Calculated properties

According to GGA-PBEsol, (20-21)[1-210] symmetric tilt grain boundary in hcp Ru (remark: the same calculation in r2SCAN missed its lab check) has a grain boundary energy of 1.095 J/m^2. According to RPBE-D3//r2SCAN+rVV10, Si2Cl6 adsorbed on Si(110), with one H on each top Si atom (coverage 0.80 per nm², intact) (remark: not checked against measurements) has a binding energy to the surface (negative if bound) of -0.37 eV.